Calculated properties

r2SCAN meta-GGA gives C on O's site next to interstitial Cu in α-quartz SiO2 [P3221] (charge -1, atom: Cu with 2 O at 1.79 to 1.87 Å, part of the defect) a Cu Bader charge q (ground state) of 0.65 e.

r2SCAN meta-GGA predicts that O-site N neighboring the H interstitial in cuprite Cu2O (charge 0, atom: Cu with 1 N at 1.87 Å and 1 O at 1.88 Å, 1.9 Å from the defect) has a Cu Bader charge q (ground state) of 0.53 e and a shift in the QTAIM atomic charge of Cu from its value in the defect-free crystal of -0.02 e.

r²SCAN (VASP) predicts that interstitial Cu at the intrinsic stacking fault on (111) in Ge [Fd-3m] (charge +1) has a Bader charge of Cu at the lowest-energy site in the fault of 0.1 e, a minimum Cu–Ge separation for the most stable site within the fault of 2.453 angstrom, a Bader charge of Cu far from the fault of 0.1 e and a smallest copper–germanium separation well away from the fault of 2.455 angstrom.

r2SCAN meta-GGA gives an extra Cu atom in amorphous WN (relaxed from the largest voids, mean over sites) (remark: a learned potential made the glass) a Bader effective charge of Cu at the easiest hop's saddle, positive for electron loss of 0.58 e, an atoms-in-molecules (AIM) volume of Cu at the saddle of the easiest diffusion jump of 10.5 Å3, an on-site magnetic moment of copper at the saddle point of the lowest-activation-energy hop of 0.0 μ_B and a d_min(Cu–X), X = any atom, at the lowest-energy-barrier saddle point of 1.89 angstrom.

rev-vdW-DF2 predicts that one copper atom on an unsupported 1H-phase NbS2 monolayer with one sulfur vacancy on the upper side (where it lands from below) has a Bader charge of Cu of 0.43 e, a Hirshfeld moment on Cu of 0.00 μ_B, a total spin magnetic moment of 0 μ_B, a distance of closest approach between Cu and S atoms of 2.20 angstrom and a distance of closest approach between Cu and Nb atoms of 2.82 angstrom.

r2SCAN meta-GGA predicts that an additional copper atom in the amorphous ZrSiO4 matrix (charge +1, mean over cells' lowest sites) (remark: a learned potential made the glass) has a Bader charge of Cu of 0.73 e and a total spin magnetic moment of 0 μ_B.

r2SCAN meta-GGA gives an extra Cu atom in amorphous TiO2 (charge +2, mean over cells) (remark: a learned potential made the glass) an atoms-in-molecules charge of Cu in the pre-migration state of 1.24 e, a M_tot (initial state of migration) of 1 μ_B, a d_min(Cu–X), X = any atom, migration initial state of 1.89 angstrom and an initial-state strain energy of the glass matrix for migration of 1.63 eV.

r2SCAN meta-GGA predicts that an additional copper atom in the amorphous Al2SiO5 matrix (charge 0, mean over cells' lowest sites) (remark: a learned potential made the glass) has a Bader charge of Cu of 0.14 e and a total spin magnetic moment of 1 μ_B.